At the r2SCAN level, neutral Au on the Zn site in Zr3RhNiAuZn3 in P3 (27-atom supercell, referenced to the pure elements) shows a defect formation energy of -0.01 eV.

At the LDA level, a neutral Sn-site vacancy in Pd9AgSn2 in P4/mmm (24-atom supercell, referenced to the pure elements) (remark: doubtful: it includes the strain energy of another functional's geometry) shows a defect formation energy of 4.35 eV.

According to r²SCAN+D3(BJ)-ATM, neutral Ga on the As site (site 3 of 4) in Ga6AlAs4Sb3 in P1 (28-atom supercell, referenced to the pure elements) (remark: doubtful) has a defect formation energy of 1.92 eV.

According to r2SCAN, neutral vanadium on the Al site (next to 6 Al, 3 V and 3 W) in V3WAl2C2 in P3m1 (32-atom supercell, referenced to the pure elements) has a defect formation energy of 0.71 eV.

At the r2SCAN level, neutral interstitial Al in Ga3Al3P5Sb in Cm (36-atom supercell, referenced to the pure elements) (remark: doubtful: it includes the strain energy of another functional's geometry) shows a defect formation energy of 3.67 eV.

At the r2SCAN level, a neutral Ag-site vacancy (4-fold site) in Sr2Ag3GaAl4 in P-4m2 (30-atom supercell, referenced to the pure elements) shows a defect formation energy of 0.86 eV.

At the r2SCAN level, a neutral H interstitial defect in ordered In0.2Ga0.8N in Imm2 (30-atom supercell, referenced to the pure elements) shows a defect formation energy of 2.48 eV.

According to r2SCAN, a neutral O-site vacancy (site 1 of 5) in Cd5B3O9F in Cm (36-atom supercell, referenced to the pure elements) has a defect formation energy of 4.75 eV.

At the HSE06 level, neutral Sc on the Ru site in ScNbRuRh in F-43m (32-atom supercell, referenced to the pure elements) (remark: doubtful: it includes the strain energy of another functional's geometry) shows a defect formation energy of 2.21 eV.

According to PET-OMat-S (machine-learned potential), a neutral Bi vacancy in a sheet of Bi2Sb2S3Te3 (20-atom cell, from the pure elements) has a defect formation energy of 2.30 eV.

At the HSE06 level, a neutral O interstitial defect in ordered Sn0.125Ge0.125Si0.75 in P3m1 (32-atom supercell, referenced to the pure elements) (remark: doubtful: it includes the strain energy of another functional's geometry) shows a defect formation energy of -2.71 eV.

At the MACE-MPA-0 (machine-learned potential) level, a neutral In-site vacancy (4-fold site) in Sr3In7Ga4 in P-1 (28-atom supercell, referenced to the pure elements) shows a defect formation energy of 0.34 eV.